{"formula": "Mo5As4", "sg": "No. 87", "xc": "PET-OMat-S (machine-learned potential)", "volume per atom [Å³/atom]": 17.2}